DFT results

SnGe6Si [I-4], +3% biaxial strain in the (001) plane, other dimensions held by GFN1-xTB (tight binding) (remark: without LO-TO splitting) → highest optical phonon frequency at Γ 263 1/cm
CCo3Mg [Pm-3m, No. 221], fixed Co3ZnC cell by PBEsol (remark: without LO-TO splitting) → highest optical phonon frequency at Γ 669 1/cm
Cl2LiO4Sb3 [Amm2, No. 38], +3% (100) biaxial strain by PBE0 (remark: without LO-TO splitting) → highest optical phonon frequency at Γ 588 1/cm
ordered Cs0.25Rb0.75I2 [Cm, No. 8] by r2SCAN (remark: without LO-TO splitting) → highest optical phonon frequency at Γ 150 1/cm
LiZrRhSi [F-43m] by LDA (remark: without LO-TO splitting) → highest optical phonon frequency at Γ 432 1/cm
AlB2N3 [P3m1, No. 156] by PBEsol (remark: without LO-TO splitting) → highest optical phonon frequency at Γ 1160 1/cm
BeCdZn2Te4 [R3m] by MACE-MPA-0 (machine-learned potential) (remark: without LO-TO splitting) → highest optical phonon frequency at Γ 469 1/cm
CaF6Mn [R-3, No. 148], +1.5% (0001) biaxial strain by HSE06 (remark: without LO-TO splitting) → highest optical phonon frequency at Γ 656 1/cm
LaYCuZn [P4mm] by HSE06 (remark: without LO-TO splitting) → highest optical phonon frequency at Γ 141 1/cm
Al2Co3Ge [P4/mmm, No. 123] by r2SCAN (remark: without LO-TO splitting) → highest optical phonon frequency at Γ 384 1/cm
LaNaSe4Sr2 [P2/m, No. 10] by PET-OMAD-S (machine-learned potential) (remark: without LO-TO splitting) → highest optical phonon frequency at Γ 164 1/cm
Sr2SnSe3 [P-3m1] by MACE-MPA-0 (machine-learned potential) (remark: without LO-TO splitting) → highest optical phonon frequency at Γ 183 1/cm
Ca4HIP2 [R-3m, No. 166] by r2SCAN (remark: without LO-TO splitting) → highest optical phonon frequency at Γ 701 1/cm
CrNi2 [P6_3/mmc, No. 194] by SevenNet-l3i5 (machine-learned potential) (remark: without LO-TO splitting) → highest optical phonon frequency at Γ 343 1/cm
CdPb6STe6 [R3m, No. 160] by HSE06 (remark: without LO-TO splitting) → highest optical phonon frequency at Γ 191 1/cm
aluminum monosulfide (AlS) [Pnnm, No. 58] by PBEsol (remark: without LO-TO splitting) → highest optical phonon frequency at Γ 494 1/cm
AgBiBr6Li2 [R3, No. 146], fixed Li2AgBiCl6 cell by PBEsol (remark: without LO-TO splitting) → highest optical phonon frequency at Γ 340 1/cm
AuI4In [I-4, No. 82] by MACE-MPA-0 (machine-learned potential) (remark: without LO-TO splitting) → highest optical phonon frequency at Γ 160 1/cm
Au3Ba2 [R-3m, No. 166] by MACE-MPA-0 (machine-learned potential) (remark: without LO-TO splitting) → highest optical phonon frequency at Γ 104 1/cm
Ag3AuSe2 [R32], -1% uniaxial strain along [11-20] by r2SCAN (remark: without LO-TO splitting) → highest optical phonon frequency at Γ 202 1/cm
AgTe2Y [R3m, No. 160] by r2SCAN (remark: without LO-TO splitting) → highest optical phonon frequency at Γ 212 1/cm
Li2HfCl6 [P-31m] by LDA (remark: without LO-TO splitting) → highest optical phonon frequency at Γ 360 1/cm
AgB2LiS4 [I-4, No. 82] by r2SCAN (remark: without LO-TO splitting) → highest optical phonon frequency at Γ 664 1/cm
Ge2MoNi2Pd [P4mm, No. 99] by PBEsol (remark: without LO-TO splitting) → highest optical phonon frequency at Γ 291 1/cm